| compound | symmetry | functional | result |
|---|---|---|---|
| C18H19BrO2 | P21 | r2SCAN+rVV10 | conduction-band effective mass 4.50 m_0 |
| MnSn2F6 | C2/c | r2SCAN+U+rVV10 | energy above the convex hull 87 meV/atom; crystal density 4.28 g/cm³; SOC-corrected formation energy -2.504 eV per atom |
| SrCa<sub>7</sub>Mn<sub>8</sub>O<sub>21</sub> | P1 | r2SCAN+U | average atomic basin volume of strontium from Bader analysis 15.6 Å^3; average atomic basin volume of calcium from Bader analysis 11.7 Å^3; average atomic basin volume of manganese from Bader analysis 8.7 Å^3; average atomic basin volume of oxygen from Bader analysis 12.9 Å^3 |
| La<sub>3</sub>RuAu | Pnma | r²SCAN | electric field gradient V<sub>zz</sub> at Ru -8.66 ×10²¹ V/m²; η<sub>Q</sub>(Ru) 0.69; magnitude of C<sub>Q</sub>(Ru) 96.3 MHz; highest pure quadrupole resonance frequency of ruthenium 26.8 MHz |
| Rb<sub>3</sub>Ag<sub>2</sub>CdCl<sub>9</sub> | P-3m1 | r2SCAN+rVV10 | reflectance (λ = 450 nm) 1 %; reflectance (λ = 550 nm) 3 %; reflectance (λ = 633 nm) 9 %; reflectance (λ = 650 nm) 17 % |
| CaC2O4N4H6 | P21/c | r2SCAN+rVV10 | energy above the convex hull 138 meV/atom; cohesion energy 4.58 eV per atom; crystal density 1.97 g/cm³ |
| TiAl5 | Cmmm | r²SCAN | Bader partial charge averaged over Ti sites 0.89 e; Bader partial charge averaged over Al sites -0.18 e |
| Ba2BiSbO6 | Pn-3 | r²SCAN | electric field gradient V<sub>zz</sub> at Bi -0.078 ×10²¹ V/m²; η<sub>Q</sub>(Bi) 0.00; magnitude of C<sub>Q</sub>(Bi) 0.793 MHz; highest pure quadrupole resonance frequency of bismuth 0.132 MHz; electric field gradient V<sub>zz</sub> at Sb 0.018 ×10²¹ V/m²; η<sub>Q</sub>(Sb) 0.00 |
| Zr3Al3C | Fd-3m | r²SCAN | E<sub>f</sub> -0.63 eV per atom |
| Ti<sub>6</sub>ZnAs<sub>2</sub> | P-62m | r²SCAN | ħω_p 2.66 eV; RMS Fermi velocity 2.42 ×10⁵ m/s; product of electrical resistivity ρ and carrier mean free path λ 18.0 ×10⁻¹⁶ Ω m²; lowest free-carrier plasma energy 1.76 eV; largest intraband plasma frequency 3.87 eV; figure of merit ρλ along the optimal transport axis 8.46 ×10⁻¹⁶ Ω m² |
| Ba<sub>2</sub>Y<sub>2</sub>O<sub>5</sub> | C2/m | HSE06 | calculated min. direct gap 4.52 eV; calculated E<sub>g</sub>^SOC 4.35 eV |
| CaTiN<sub>2</sub> | Pna2<sub>1</sub> | r²SCAN | E<sub>f</sub> -1.63 eV per atom |
| C<sub>14</sub>H<sub>9</sub>Cu<sub>2</sub>N<sub>5</sub>S<sub>2</sub> | P-1 | r2SCAN+rVV10 | calculated E<sub>g</sub> 1.23 eV |
| La<sub>6</sub>CoIr<sub>2</sub> | P2<sub>1</sub>/c | r²SCAN | electron occupation of the 5d subshell per lanthanum atom 2.2; La 5d-band center vs. E<sub>F</sub> (occupied states) -1.85 eV; electron occupation of the 4f subshell per lanthanum atom 0.2; La 4f-band center vs. E<sub>F</sub> (occupied states) -1.83 eV; electron occupation of the 3d subshell per cobalt atom 8.0; Co 3d-band center vs. E<sub>F</sub> (occupied states) -1.71 eV |
| C<sub>6</sub>H<sub>18</sub>O<sub>8</sub>P<sub>2</sub>Zn | C2/c | r2SCAN+rVV10 | calculated E<sub>g</sub> 5.97 eV |
| Li<sub>2</sub>Mg<sub>2</sub>RhPdZn<sub>2</sub> | P-4m2 | r²SCAN | average atomic basin volume of lithium from Bader analysis 3.4 Å^3; average atomic basin volume of magnesium from Bader analysis 6.4 Å^3; average atomic basin volume of rhodium from Bader analysis 30.3 Å^3; average atomic basin volume of palladium from Bader analysis 29.7 Å^3; average atomic basin volume of zinc from Bader analysis 18.9 Å^3 |
| ScZr2Zn | I4/mmm | r²SCAN | real part of the relative permittivity at 633 nm -4.4; imaginary part of the dielectric function at 633 nm 18 |
| CaPd<sub>5</sub>Si | P4/mmm | r²SCAN | ħω_p 4.13 eV; RMS Fermi velocity 7.09 ×10⁵ m/s; product of electrical resistivity ρ and carrier mean free path λ 20.8 ×10⁻¹⁶ Ω m²; lowest free-carrier plasma energy 4.02 eV; largest intraband plasma frequency 4.33 eV; figure of merit ρλ along the optimal transport axis 17.8 ×10⁻¹⁶ Ω m² |
| AlTa<sub>2</sub>O<sub>6</sub> | P4<sub>2</sub>/mnm | r²SCAN | magnitude of C<sub>Q</sub>(Ta) 556 MHz; highest pure quadrupole resonance frequency of tantalum 114 MHz |
| NbCoRu | P6<sub>3</sub>/mmc | r²SCAN | imaginary part of the dielectric constant due to interband transitions at 3 eV 34; imaginary part of the dielectric constant due to interband transitions at 5 eV 12 |
| Na<sub>2</sub>Ru<sub>3</sub>O<sub>8</sub> | C2/m | r²SCAN | m<sub>h</sub>* along b 0.99 m_0; hole mass parallel to the c-axis 2.4 m_0; m<sub>h</sub>* normal to the bc plane 30 m_0 |
| C<sub>20</sub>H<sub>22</sub>Br<sub>2</sub>N<sub>2</sub>O<sub>2</sub> | P-1 | r2SCAN+SOC | magnitude of the valence-band spin splitting 0.00 meV; k-linear spin-splitting coefficient of the valence band 0.00 eV Å; energy separation of the spin-split conduction bands 0.00 meV; k-linear conduction-band spin-splitting coefficient 0.00 eV Å |
| Li<sub>5</sub>RhO<sub>4</sub> | P2/m | HSE06 | calculated E<sub>g</sub> 3.34 eV |
| ThV<sub>2</sub>Si<sub>2</sub>C | P4/mmm | r²SCAN | Bader partial charge averaged over Th sites 1.82 e; Bader partial charge averaged over V sites 1.08 e; Bader partial charge averaged over Si sites -1.13 e; Bader partial charge averaged over C sites -1.72 e |